First-principles data

When face-centered cubic Ag (at 20 GPa) is calculated with r²SCAN, the room-temperature resistivity is 1.1 μΩ-cm. When Ag (fcc, Fm-3m) at ambient pressure is measured, the resistivity is 1.61 μΩ cm (298 K). We ran GGA-PBEsol on hcp Os (-1.6% biaxial strain in the (0001) plane) and found that its room-temperature resistivity is 6.1 μΩ-cm. Measurements on unstrained Os (P63/mmc) find a resistivity of 9.52 μΩ cm (293 K).